Relaxed structures from a DFT study of the reaction WOCl4* → WOCl3* + Cl* on Si-terminated tetragonal WSi2(112) precovered with 12.1 O per nm²

They can include metastable forms and reference structures, such as a clean host or a free molecule. Learned potentials proposed many of the starting structures, and made any amorphous part.

A slab (O15Si60W24), relaxed in rev-vdW-DF2 with the first 48 atoms held:
99
Lattice="12.8777 0 0 -3.2607 9.6582 0 0 0 27.5" pbc="T T F"
Si 3.079 3.092 6
Si 9.518 3.092 6
Si -0.154 6.311 6
Si 6.285 6.311 6
Si 3.051 9.531 6
Si 9.49 9.531 6
Si 5.51 2.3 6.67
Si 11.949 2.3 6.67
Si 2.276 5.519 6.67
Si 8.715 5.519 6.67
Si -0.957 8.739 6.67
Si 5.482 8.739 6.67
W 1.479 1.485 7.322
W 7.918 1.485 7.322
W 4.685 4.705 7.322
W 11.124 4.705 7.322
W 1.451 7.924 7.322
W 7.89 7.924 7.322
Si 3.887 0.671 7.973
Si 10.326 0.671 7.973
Si 0.654 3.89 7.973
Si 7.093 3.89 7.973
Si 3.86 7.109 7.973
Si 10.299 7.109 7.973
Si 3.085 3.098 8.643
Si 9.524 3.098 8.643
Si -0.148 6.317 8.643
Si 6.29 6.317 8.643
Si 3.057 9.537 8.643
Si 9.496 9.537 8.643
W 5.493 2.283 9.294
W 11.932 2.283 9.294
W 2.26 5.503 9.294
W 8.699 5.503 9.294
W -0.973 8.722 9.294
W 5.465 8.722 9.294
Si 1.462 1.468 9.946
Si 7.901 1.468 9.946
Si 4.668 4.688 9.946
Si 11.107 4.688 9.946
Si 1.435 7.907 9.946
Si 7.874 7.907 9.946
Si 3.893 0.676 10.616
Si 10.332 0.676 10.616
Si 0.66 3.896 10.616
Si 7.099 3.896 10.616
Si 3.866 7.115 10.616
Si 10.304 7.115 10.616
W 9.518 3.078 11.188
W -0.147 6.321 11.19
W 6.277 6.314 11.246
W 3.056 9.524 11.197
W 3.088 3.098 11.268
W 9.503 9.55 11.288
Si 5.511 2.286 12.047
Si 11.856 2.263 11.985
Si 2.15 5.451 12.028
Si 8.742 5.499 12.014
Si -0.939 8.769 12.011
Si 5.355 8.665 12.119
Si 4.873 4.626 12.457
Si 11.185 4.765 12.534
Si 1.611 7.909 12.507
Si 7.967 7.878 12.523
Si 8.029 1.517 12.567
Si 1.598 1.52 12.717
W 10.4 7.124 13.14
W 4.026 0.64 13.22
W 10.329 0.578 13.227
W 0.519 3.865 13.207
W 7.224 3.871 13.181
W 3.817 6.939 13.248
Si 9.35 9.263 13.938
O 6.094 0.635 14.442
Si 12.019 2.219 14.533
O 9.184 3.856 14.508
O -0.542 7.116 14.739
Si 5.838 8.623 14.731
O 3.289 5.82 14.75
Si 0.455 8.445 14.793
Si 7.099 5.683 14.917
Si 3.162 8.717 14.942
Si 9.464 2.228 15.009
Si 2.096 4.665 15.039
Si 9.773 5.438 14.971
O 6.106 6.981 15
Si 3.856 2.221 15.149
Si 6.607 2.26 15.116
Si -0.316 5.395 15.122
O 6.482 4.2 15.271
O 10.932 2.401 15.827
O 2.912 3.391 15.753
O 8.436 5.963 15.831
O 1.77 8.274 15.792
O 4.575 8.866 15.806
O 8.052 2.001 15.897
O 11.108 5.21 15.924
O 5.223 2.273 16.061
O 1.009 5.336 16.135
